RhF₆···H₂O₂ precursor complex on the gas-phase protolysis pathway to Rh(OOH)F₅ + HF, quartet PES by ωB97X-D3(BJ) => length of the Rh–F bond that is cleaved in the reaction 1.97 Å, Mayer bond order (MBO) of the Rh–F bond cleaved during the reaction 0.49, length of the H–O bond that is cleaved in the reaction 1.10 Å, Mayer bond order (MBO) of the H–O bond cleaved during the reaction 0.70, d(Rh–O) for the bond formed by the reaction 3.72 Å, Mayer bond order of the Rh–O bond formed in the reaction 0.00